crystal, theory, remark, valence band offset ΔEv (positive if lower in the substrate) [eV], conduction band offset ΔEc (positive if lower in the substrate) [eV]
layered antiperovskite Na4OI2(001) on a tetragonal ScVO4(110) substrate, r²SCAN+rVV10 with HSE06 band edges, -, 2.92, 2.50
trigonal Ho2O2Se(0001) on a rock-salt KH(100) substrate, r²SCAN+rVV10 with HSE06 band edges, 4f levels left out, 1.08, -0.460
orthorhombic Ag2SO4(011) on a half-Heusler VFeSb(110) substrate, r²SCAN+rVV10 with HSE06 band edges, -, -2.40, -0.680
P-3m1 ZrS2(0001) on Fm-3m K2O(110), r²SCAN+rVV10 with HSE06 band edges, -, -0.646, -2.19
P63/m Ba4Ta2O9(0001) on I-42d CuInSe2(103), r²SCAN+rVV10 with HSE06 band edges, -, -1.64, 3.22
columbite CaNb2O6(100) on a tetragonal AlGaAs2(112) [zincblende (110)] substrate, r²SCAN+rVV10 with HSE06 band edges, -, -1.77, 1.77
Fm-3m ZrO2(110) on R-3m NaHF2(11-20), r²SCAN+rVV10 with HSE06 band edges, -, 3.18, -1.24
"cubic BAs(110) on a tetragonal PdS(101) substrate, fit 2", r²SCAN+rVV10 with HSE06 band edges, -, 0.697, 1.57
Fm-3m RbH(100) on Fm-3m SrS(100), r²SCAN+rVV10 with HSE06 band edges, -, -0.726, -0.241
rhombohedral MoS2(0001) on a trigonal SnSe2(0001) substrate, r²SCAN+rVV10 with HSE06 band edges, -, 0.518, 0.660
cubic Tl2PtCl6(111) on a hexagonal InGaO3(0001) substrate, r²SCAN+rVV10 with HSE06 band edges, -, 0.684, -0.0522
tetragonal BaO2(001) on a spinel MgIn2S4(100) substrate, r²SCAN+rVV10 with HSE06 band edges, -, 0.748, 1.88